Simulation summary

compound & system & functional & net QTAIM charge on the adsorbate [e] & work function shift upon adsorption [eV] & top harmonic vibrational frequency of the adsorbed species [cm-1] \\
\hline
TaBr5 adsorbed on Al-terminated Al3Ta(110) precovered with 5.0 C2H5 per nm² & 1.4 nm² cell & rev-vdW-DF2 & -0.05 & 0.25 & 271 \\